Computed values

Crystal, Symmetry, Method, Volume [Å³/atom]
rhombohedral CuHf4N3, R-3m, DFT-r2SCAN, 13.2
monoclinic Mg8Sn8Sb15O, C2, HSEsol, 32.0
cubic Hf6Co7Ga16, Fm-3m, DFT-r2SCAN, 14.6
orthorhombic SrCuO2, -, DFT-r2SCAN, 14.2
Tl4P2O7, P-3m1, r2SCAN+rVV10, 16.2
monoclinic Bi3InTe6, Cm, r2SCAN+rVV10, 34.1
monoclinic Zn2Ta2O7, C2/m, DFT-HSE06, 13.6
tetragonal LaNi2GeSb, P4/nmm, DFT-r2SCAN, 18.6